Ni8PdAuSn2 [P-1] by r2SCAN meta-GGA => unit cell dimension a 4.512 Å, lattice parameter b 5.985 Å, lattice parameter c 6.518 Å, ρ 10.85 g/cm^3, mean NN distance 2.563 Å, distance from gold to the closest atom in its first coordination shell 2.588 Å
CdSnSTe [Cm], at 1.5 GPa by GGA-PBEsol => unit cell dimension a 14.08 Å, lattice parameter b 8.240 Å, lattice parameter c 8.174 Å, ρ 6.642 g/cm^3, mean NN distance 2.810 Å, distance from sulfur to the closest atom in its first coordination shell 2.686 Å